1. HfNbMn2 (Fm-3m), (110) surface, 8.7 Å film: HSE06 (remark: doubtful) work function Φ 4.25 eV
2. monoclinic FeTaTe3 (No. 11), two-dimensional structure, 2L: BEEF-vdW work function Φ 4.96 eV
3. tetragonal Ti3MnPd4 (No. 123), (110) face, film thickness 6.5 Å: PBEsol work function Φ 4.54 eV
4. tetragonal HfFeNiSi2 (No. 119), (100) face, film thickness 5.5 Å: HSE06 (remark: doubtful) work function Φ 4.56 eV
5. SrMg2PtGa (I4mm), (100) surface, 8.7 Å film: rev-vdW-DF2 work function Φ 3.57 eV
6. HfPtNiIn (F-43m), (110) surface, 9.0 Å film: r2SCAN work function Φ 4.24 eV
7. orthorhombic ScPd4Au (No. 65), (100) face, film thickness 8.0 Å: MVS work function Φ 4.43 eV
8. rhombohedral BaMgAuAg (No. 160), (11-20) face, film thickness 7.1 Å: r2SCAN work function Φ 3.02 eV
9. orthorhombic Mg3IrCu (No. 63), (100) face, film thickness 8.9 Å: r2SCAN+SOC work function Φ 3.75 eV
10. cubic TiPdCuIn (No. 216), (110) face, film thickness 6.7 Å: HSE06 work function Φ 4.38 eV
11. monoclinic Mn2Ni4Zn3 (No. 12), (001) face, film thickness 14.7 Å: PBEsol work function Φ 4.36 eV
12. Y3PdAl3Si2, film, in (10-10) orientation,, thickness ≈ 12 Å, indices referred to the ordered cell: r2SCAN work function Φ 2.86 eV
13. orthorhombic Pd3InSn2 (No. 63), (100) face, film thickness 12.2 Å: HSE06 work function Φ 4.51 eV
14. Zr6CO2, film, in (10-10) orientation,, about 15 Å thick, orientation given in the ordered crystal's axes, with selenium in place of the outermost oxygen: r2SCAN work function Φ 3.92 eV
15. monoclinic HfNb5C4 (No. 12), (100) face, film thickness 13.2 Å: mBEEF work function Φ 4.24 eV
16. Rh6CoPt2, (100) film, about 11 Å thick (on the ordered crystal's own axes): HISS (remark: doubtful) work function Φ 4.52 eV
17. Sc4Au2AgGa (R-3m), (11-20) surface, 9.5 Å film: r2SCAN work function Φ 3.78 eV
18. tetragonal Zn2In3 (No. 127), (100) face, film thickness 10.8 Å: HSE06 work function Φ 4.10 eV
19. orthorhombic Sc2MnRh3 (No. 65), (010) face, film thickness 6.6 Å: HSE06 work function Φ 4.10 eV
20. rhombohedral Hf2TiTe6 (No. 148), two-dimensional structure, 1L: rVV10 (remark: doubtful) work function Φ 4.89 eV
21. tetragonal La5YAg4 (No. 123), (110) face, film thickness 10.6 Å: HISS work function Φ 2.82 eV
22. tetragonal Cu2STe (No. 122), (110) face, film thickness 7.7 Å: r2SCAN work function Φ 5.42 eV
23. Au3CuIn, film, in (100) orientation,, thickness ≈ 8 Å, indices referred to the ordered cell: r2SCAN work function Φ 4.56 eV
24. tetragonal V7Ge (No. 139), (100) face, film thickness 6.3 Å: PBEsol work function Φ 4.70 eV
25. tetragonal Mo2Ni (No. 140), (101) face, film thickness 9.2 Å: LDA work function Φ 4.86 eV
26. monoclinic Sc2Zr2N3 (No. 12), (001) face, film thickness 5.4 Å: SOGGA work function Φ 3.38 eV
27. cubic Ra2Sn (No. 225), (111) face, film thickness 14.7 Å: PBEsol (remark: doubtful) work function Φ 2.08 eV
28. YZn2Ga, (10-10) film, about 7 Å thick (on the ordered crystal's own axes), with La for the outermost Y: SG4 work function Φ 2.69 eV
29. tetragonal SrLa2Ag (No. 99), (110) face, film thickness 8.0 Å: PBEsol work function Φ 2.75 eV
30. trigonal Cu3In2 (No. 164), (0001) face, film thickness 21.5 Å: LDA work function Φ 4.29 eV
31. Au2Al, film, in (110) orientation,, thickness ≈ 8 Å, Ga substituted for the outermost Al: HSEsol work function Φ 4.68 eV
32. tetragonal NbNiSi (No. 129), (100) face, film thickness 3.5 Å: LDA work function Φ 4.52 eV